Computed values

1. WO3 (P21/c), As on O's site, on the 4e site with 2 W neighbours at a mean 1.91 Å, in the growth that favours it most, with chemical potentials relative to the elements of 0 eV for As and -2.3 eV for O: r²SCAN with HSE06 band edges (remark: a lower state may be missing; an unsure finite-size correction; not checked against measurements) defect formation energy ΔHD,q (q = +7, EF = EV) -14.39 eV, defect formation energy at mid-gap -3.52 eV
2. yttrium aluminum garnet (Y3Al5O12), Pd(i) center, dopant-favourable growth limit, μ_Pd − μ_Pd(elemental) = 0 eV: r²SCAN with HSE06 band edges (remark: a lower state may be missing; an unsure finite-size correction; not checked against measurements) defect formation energy ΔHD,q (q = +4, EF = EV) -1.50 eV, defect formation energy ΔHD,q (q = +3, EF = EV) -0.77 eV
3. orthorhombic PbZrO3 (Pbam, orthorhombic), Nb(Pb) center, Wyckoff 4h site, 8 O neighbours at 2.73 Å on average, chemical potentials of the pure elements: HSE06 (remark: an unsure finite-size correction; a hybrid suits this metal reservoir poorly; not checked against measurements) defect formation energy ΔHD,q (q = -5, EF = EV) 18.14 eV
4. rocksalt PbSe, Al(Pb) center, Δμ_Al = 0 eV, Δμ_Pb = 0 eV, relative to the elemental phases: r²SCAN+rVV10 with HSE06 band edges (remark: not checked against measurements) defect formation energy ΔHD,q (q = +1, EF = EV) -0.33 eV, defect formation energy at mid-gap 0.03 eV